gaseous GaCl2(OiPr), name: dichloro(isopropoxo)gallium
functional: CCSD(T)//ωB97X-D3(BJ)
remark: not checked against measurements; the ion is at best metastable
adiabatic ionisation energy: 9.85 eV

gaseous NbO(OiPr)2, name: diisopropoxooxoniobium
functional: ωB97M-V//ωB97X-D3(BJ)
remark: not checked against measurements
adiabatic ionisation energy: 6.91 eV

gaseous Htriaz, name: 1,3-diisopropyltriazene
functional: CCSD(T)//ωB97X-D3(BJ)
remark: not checked against measurements; the ion is at best metastable
adiabatic IE with rearrangement upon ionization: 7.57 eV

gaseous VH(NHMe)2, name: hydridobis(methylamido)vanadium
functional: ωB97M-V//ωB97X-D3(BJ)
remark: not checked against measurements
adiabatic ionisation energy: 7.03 eV